Calculated properties

| Formula | Space group | Theory | Result |
|---|---|---|---|
| LaRuSn | Pnma | r²SCAN | real part of the dielectric constant at a wavelength of 633 nm 6.3; optical dielectric constant (imaginary part, 633 nm) 18 |
| ZrTe2 | C2/m, monoclinic | r2SCAN+rVV10 | single-crystal elastic constant C46 -4.2 GPa |
| CrRh5As | P4/mmm, tetragonal | r²SCAN | average Cr Bader charge 1.07 e; average Rh Bader charge -0.23 e; average As Bader charge 0.09 e |
| Mg3TiZn8 | P3m1, trigonal | r²SCAN | average volume per atom 15.7 A^3/atom |
| ZnMnInS4 | Imma, orthorhombic | r²SCAN | product of resistivity and electron mean free path along the least favourable axis 88.0 ×10⁻¹⁶ Ω m²; transport spin polarisation 100 % |
| Li7RhO6 | R3, rhombohedral | r²SCAN | saturation magnetic polarisation J_s 0.19 T; Fermi-level spin polarization -100 % |
| HfMnAl2 | Cmcm | r²SCAN | imaginary part of the interband dielectric function at 3 eV 14; imaginary part of the interband dielectric function at 5 eV 9.4 |
| Ni3Cu | Imm2, orthorhombic | r²SCAN | ΔE_f 0.06 eV/atom |
| La6CuIn3 | Pnnm | r²SCAN | ΔE_f -0.40 eV/atom |
| LaRhGe | P21/c, monoclinic | r²SCAN | occupation n_4s per Ge atom 1.4; Ge 4s-band center vs. E_F (occupied states) -8.82 eV; occupation n_4p per Ge atom 2.7; Ge 4p-band center vs. E_F (occupied states) -2.86 eV |
| BF3 | P21/c, monoclinic | r2SCAN+rVV10 | B–F nearest-neighbor distance 1.31 angstrom |
| YBO3 | Cmcm, orthorhombic | r2SCAN shifted to the HSE06 gap | long-wavelength limit of the optical refractive index n_∞ 1.78; ε_∞ 3.17; real part of the complex refractive index at 589 nm 1.80; long-wavelength birefringence 0.011; birefringence at 589 nm 0.011; V-number 66 |